Computed values

Formula  Space group  Case  Functional  Remark  Result
Ca/Nb co-substituted Pca2₁ HfO2 (Ca on 6.25% of cation sites, Nb on 12.5% of cation sites)  -  cell relaxed to zero stress, single Hf26Nb4Ca2O64 SQS, all units switched together through Pbcm, oxygen penetrating the cation planes  r2SCAN+rVV10  -  mean anion travel with respect to the cation sublattice 0.708 Å; effective charge per anion over the polarisation reversal path -2.03 e
Ir(111) (clean surface)  -  ordered monolayer of C6H6O (R-OH → RO* + ½ H2, R = phenyl), molecular coverage 4.49 nm⁻², 2 per periodic cell  rev-vdW-DF2  this kind of calculation missed its lab check  film thickness from the topmost atom of the uncoated substrate to the topmost atom of the monolayer, ignoring hydrogen 5.0 Å
wurtzite ZnO  P63mc  B on O's site, charge +3, B relaxed off the site, like an interstitial beside a vacancy, no free-carrier scattering, averaged over directions  HSE06 (partly with r2SCAN force constants) + T-matrix and Boltzmann transport  the same calculation in r2SCAN missed its lab check on dopants that give free carriers; the defect's scattering is probably a little low; from a small supercell, whose images affect the defect strongly; the force constants are rough  κ_L at 300 K with 1 × 10¹⁷ defects/cm³ 53.9 W m-1 K-1; κ_L at 300 K with 1 × 10¹⁸ defects/cm³ 51.9 W m-1 K-1; lattice heat conductivity for 1 × 10¹⁹ defects per cubic centimeter at 300 K 41.3 W m-1 K-1; lattice thermal conductivity κ_L (300 K, 1e20 defects/cm³) 20.1 W m-1 K-1; phonon thermal conductivity at 300 K and a defect density of 1 × 10²¹ cm⁻³ 6.73 W m-1 K-1
amorphous Al3O3N  -  reaction Al-O + HBr → Al-Br + H-O of one molecule with one Al-O bond, at one 1.95 Å bond picked for a low transition state, with the attacked Al bonded to 4 O and 1 N, and the leaving O to 3 Al at angles of 109° and 138° to the bond  r2SCAN+rVV10  this method missed its lab check on reaction energies; a learned potential made the glass; other bonds change too; the search is unsure in glasses with a metal; the molecule falls apart with no barrier  reaction Gibbs energy at 25 °C and 1 bar partial pressure of each gas 1.91 eV; reaction Gibbs energy at 400 °C and 1 bar partial pressure of each gas 2.52 eV; reaction Gibbs energy at 900 °C and 1 bar partial pressure of each gas 3.31 eV
silicon dangling bond with two Si neighbors and one O neighbor, near the interface between Si(001) and HfO2  -  0.6 Å into the Si from interface 2, the lower (001) face of Si against HfO2, total charge 0, reaction: Si• + H2O → Si-OH + H  HSE06 hybrid DFT  one path at one site in one model; the released atom ends up bonded, not free; an end point may not be fully relaxed; the path dips below its start; not checked against measurements  initial-state energy relative to the isolated neutral dangling bond and gas-phase H2O -0.17 eV
wurtzite gallium mononitride  P63mc, hexagonal  (S_N + Cd_Ga) complex, charge 0, Cs symmetry, local vibrational mode: the 2nd highest of 3, in a phonon gap  HSE06 at r2SCAN's lattice  its lab check passed, but had no case like this  ν_harm 419 cm⁻¹
the reaction SiCl* → Cl* + Si* on Ru/Si-terminated CsCl-type RuSi(110) precovered with 14.4 Si per nm²  -  0.97 nm² cell  rev-vdW-DF2  this method missed its lab check on clean surfaces' barriers; the barrier may be too high, as the path starts above the reactants' lowest state; the saddle has no imaginary mode on a rigid slab; the surface itself rearranges  E_TS(covered) − E_TS(clean), both relative to the gas phase 0.67 eV
protonolysis reaction Al(C2H5)2(NH2)(g) + NH3(g) → Al(C2H5)(NH2)2(g) + C2H6(g)  -  -  ωB97X-D3(BJ)  -  bond length r(Al–C) (reactant 1, reacting bond) 1.96 Å; Al-C Mayer BO (reacting bond, reactant 1) 1.04; Hirshfeld partial charge on the Al atom of the first reactant 0.56 e; d(H–N) of the reacting bond in the second reactant 1.01 Å; Mayer's bond order for the reacting hydrogen-nitrogen bond in the second-listed reactant 1.00
HfO2(-111) (monoclinic, hydroxylated, terminal OH 2.3/nm², bridging OH 2.3/nm²)  -  band of the bend of OH bonded to two Hf (the 4th highest in wavenumber of 4 such; one mode per cell) at the reacting site after the step O-H* + SiCl4 → O-SiCl3* + HCl, cell area 1.3 nm²  r2SCAN+rVV10  not checked against measurements; the product may have lower forms  IR intensity per cell with the field normal to the surface 11 km/mol
gas-phase ligand-exchange reaction MoF6 + In(CH3)3 → Mo(CH3)F5 + In(CH3)2F  -  -  r2SCAN-D4//ωB97X-D3(BJ) (ωB97X-V for some structures)  not checked against measurements; the saddle lies below the separated products  activation enthalpy at 298 K relative to the separated reactants on the singlet surface 14.8 kJ mol⁻¹
H abstraction from adsorbed AlH2(N(CH3)3), giving AlH(N(CH3)3)* + H*, on Al-terminated NiAl(100)  -  -  rev-vdW-DF2  this method missed its lab check  activation energy from the adsorbed reactant 0.32 eV
2H-MoTe2:Ta (P63/mmc, [Ta] = 5.4×10²⁰ cm⁻³, 4.17% of Mo sites)  -  bulk layered material, ordered neutral dopants, lattice constants fixed at pristine r2SCAN+rVV10 values, SOC neglected  r2SCAN on r2SCAN+rVV10 geometries  the same calculation in HSE06 missed its lab check  calculated ΔE_g on doping (host-like band edges) -0.016 eV